First-principles data

Formula, Space group, Theory, Magnetic moment [μB/atom]
hexagonal Nd₃Pt₂In₃, "P-62m, no. 189", GAM, 1.4
CsCl-type CoSi, Pm-3m, LDA, 0.1